First-principles data

Formula & Symmetry & Case & Theory & Remark & Formation energy from the elements [eV per atom] \\
\hline
C$_{8}$H$_{7}$AsO$_{2}$ & P2$_{1}$ & - & DFT (LDA) & doubtful: it includes the strain energy of another functional's geometry & -0.1 \\
HfTi2B4 & Immm & - & hybrid DFT (HSE06) & - & -1.0 \\
Cs1 F6 La1 Pb1 & P321 & P3 chemical order, 40% hetero-pairs & DFT (r2SCAN) & - & -3.5 \\
Cu2 S2 Se2 Si1 Zn1 & Fmm2 & - & DFT (LDA) & doubtful: it includes the strain energy of another functional's geometry & -0.4 \\
As2 Ga3 N2 Sb1 & Pm & - & MACE-MPA-0 (machine-learned potential) & - & -0.1 \\
Nb1 Se4 Ti1 & Cmmm & - & hybrid DFT (HSE06) & doubtful: it includes the strain energy of another functional's geometry & -0.9 \\
CrFCl2 & Immm & - & hybrid DFT (HSE06) & doubtful: it includes the strain energy of another functional's geometry & -1.9 \\
Ga1 In2 Zr1 & I4/mmm & - & PET-OMat-S (machine-learned potential) & - & -0.3 \\
Al3 As2 Ga3 P4 & P3m1 & - & PET-OMAD-S (machine-learned potential) & - & -0.4 \\
ordered In$_{0.125}$Al$_{0.875}$As$_{0.875}$P$_{0.125}$ & Cm & - & mBEEF & doubtful: it includes the strain energy of another functional's geometry & -0.6 \\
ordered Sn$_{0.5}$Ge$_{0.5}$S$_{0.5}$Te$_{0.5}$ & Pm & - & r²SCAN+rVV10 & - & -0.3 \\
Co2 Ga1 La2 & R$\bar{3}$m & - & r²SCAN+rVV10 & - & -0.1 \\
Ge2 Nb2 O7 & C2/m & - & DFT (r2SCAN) & - & -2.2 \\
Ca1 Pt1 S3 & P6$_{3}$/mmc & - & vdW-DF-C09 & doubtful: it includes the strain energy of another functional's geometry & -1.0 \\
Pd1 Sr1 Tl1 & P$\bar{6}$2m & - & DFT (r2SCAN) & - & -0.6 \\
Al4 Fe1 Sc2 Si2 & I4/mmm & - & DFT (r2SCAN) & - & -0.5 \\
Mo1 S2 Sn1 Te2 & P$\bar{3}$m1 & - & r²SCAN+rVV10 & doubtful: the cell's symmetry or starting geometry may have kept it from a lower structure & -0.2 \\
ordered CuSr$_{0.5}$Ca$_{0.5}$MgSiN$_{3}$ & C2 & - & DFT (LDA) & doubtful: it includes the strain energy of another functional's geometry & -1.2 \\
Ge4 Mo1 Nb4 Ta1 Zr2 & I4mm & - & PET-OMAD-S (machine-learned potential) & - & -0.5 \\
N3 Ni4 & I4/mmm & - & DFT (PBEsol) & doubtful & 0.3 \\
Pt4Se & P-421c & - & DFT (r2SCAN) & - & 0.1 \\
Ga1 Pt6 Ta1 & Cmmm & - & DFT (PBEsol) & - & -0.6 \\
C4 Co1 Na1 O4 & I$\bar{4}$m2 & - & DFT (PBEsol) & - & -0.8 \\
Co1 In3 Ni4 & P4/mmm & - & SCAN+rVV10 & doubtful: it includes the strain energy of another functional's geometry & 0.0 \\